r²SCAN gives the (100) Ga6KPt surface [P4/nmm, tetragonal] a surface energy of 0.73 J/m2.